First-principles data

crystal, symmetry, system, method, remark, result
ZrNbAl4, F-43m, -, GGA-PBEsol, -, lowest optical phonon at the zone centre (negative if imaginary) 142.2 cm⁻¹; electron-phonon coupling constant λ 0.286; electrons' mean free path at 300 K 8.436 nm
Li2ScF5, Immm, at 6 GPa, r²SCAN, -, volume 11.8 Å³ per atom
Pb2SnSTe2, P3m1, -, GGA-PBEsol, without LO-TO splitting, highest zone-center phonon frequency 176 cm⁻¹
Mg6ZnO7, R-3m, at 4 GPa, r²SCAN, -, lattice constant a 2.954 Å; lattice constant c 50.62 Å; density 4.210 g/cm³; mean distance to the nearest neighbour 2.084 Å; shortest distance from O to its first shell of neighbours 2.071 Å; longest distance from O to its first shell of neighbours 2.120 Å
SrCaCuGa, Amm2, -, SCAN, doubtful: it includes the strain energy of another functional's geometry, formation energy -0.28 eV per atom
KLu2NbO6, R3, -, HSE, -, calculated band gap 5.20 eV
Hf2TiRuN4, P2/m, -, HSE, -, volume 10.6 Å³ per atom
Pd2Ni4ZnCd5, I4/mmm, -, r²SCAN, -, formation energy -0.12 eV per atom